Crystal & Space group & System & Functional & Remark & Formation energy [eV/atom] & experimental value \\
\hline
ordered Ge$_2$Sn$_{0.5}$Si$_{0.5}$N$_4$ & R3m & - & PET-MAD-S 1.6 (machine-learned potential) & - & -0.13 & - \\
B20 CoGe & P213 & - & GGA-PBE & - & -0.20 & - \\
hexagonal lithium peroxide & P6$_3$/mmc & - & PBE+D3(BJ) & - & -1.50 & formation enthalpy = -151.2 kcal/mol for Li2O2, or -1.639 eV/atom (298 K) \\
Pt$_3$TeSe$_5$ & P3m1 & - & rev-vdW-DF2 & - & -0.36 & - \\
HfSnC$_2$ & Cm & - & SCAN & doubtful: it includes the strain energy of another functional's geometry & 0.17 & - \\
PdNiGe$_2$ & P2$_1$/m & - & rev-vdW-DF2 & doubtful: it includes the strain energy of another functional's geometry & -0.38 & - \\
LaH3O3 & P63/m & - & MACE-MPA-0 (machine-learned potential) & - & -2.11 & formation enthalpy = -1410 kJ/mol, or -2.0877 eV/atom (298.15 K) \\
ordered W$_{0.5}$Mo$_{0.5}$SSe & Pm & - & optB86b-vdW & doubtful: it includes the strain energy of another functional's geometry & -0.82 & - \\
TiSnSe$_4$ & P2/m & two-dimensional (2D) nanosheet, 1 layer & r2SCAN+rVV10 & doubtful: it includes the strain energy of another functional's geometry & -0.74 & - \\
beta-tin nitride & - & - & GGA-PBE & - & 0.35 & - \\
WGeSi & Cmcm & - & r²SCAN & doubtful: it includes the strain energy of another functional's geometry & -0.06 & - \\
ZrSn$_2$Se$_6$ & C2/m & - & PBE+D3(BJ) & - & -0.65 & - \\